orthorhombic Sr4GaSi3 (space group #25), uniaxial [001] strain of +1%, laterally clamped
functional: MS-B86bl
average DOS within approximately ±0.2 eV of the Fermi level: 0.288 states/eV per atom

orthorhombic C2N2Se (space group #64), under 2 GPa pressure
functional: r²SCAN+D3(BJ)
longest Se–neighbour distance in the first coordination sphere: 1.851 Å
volume change: -12.78 %

rhombohedral Ru3Ni2Si5 (space group #166)
functional: N12
theoretical energy band gap: 0.0 eV

CoPt2Cu3 (space group Pmmm), +1.5% biaxial strain in the (001) plane
functional: DFT-HSE06
magnetization M: 0.4 Bohr magnetons per atom

rhombohedral InGa4Al2Sb7 (space group #160), (0001) biaxial strain, ε = -3%
functional: DFT-r2SCAN
energy relative to the unstrained structure: 21.28 meV/atom
mean in-plane stress σ∥ (positive = tensile): -3.942 GPa

rhombohedral Hg2Zn3S5 (space group #160), under uniaxial strain of -2% in the [1-100] direction
functional: PET-OMAD-S (machine-learned potential)
cell volume per atom: 21 Å³/atom

PbP (space group P-3m1)
functional: rev-vdW-DF2
ρ: 8.127 g/cc
average nearest-neighbour interatomic distance: 2.796 Å
unit-cell parameter a: 3.384 Å
unit-cell parameter c: 9.817 Å
mean distance between the lead site and the 4 closest atoms: 3.293 Å

monoclinic C24F16N2 (space group #14)
functional: r²SCAN+rVV10
formation energy: -0.7 eV/atom

monoclinic dibromogermane (space group #12), keeping the GeH2Cl2 lattice
functional: DFT-HSE06
average electron effective mass: 0.38 m0

ScNbN2 (space group P63/mmc)
functional: TASK
remark: doubtful: the gap is so narrow that the bands may be crossed or inverted
theoretical energy band gap: 0.1 eV

tetragonal ReNi4Pd2Zn (space group #115)
functional: MACE-MPA-0 (machine-learned potential)
formation energy: 0.0 eV/atom

monoclinic Ba6Au3Sb2As (space group #12), C2/m atomic arrangement
functional: DFT-PBEsol
Hill shear modulus: 19.83 GPa
VRH-averaged elastic modulus E: 50.67 GPa
highest phonon frequency at q = 0 for the cell used in the calculation: 121.9 cm^-1
energy relative to the ordered Immm structure: 0.459 meV/atom
Poisson's ratio (Hill): 0.278
aggregate compressional wave velocity VP: 2.938 km s⁻¹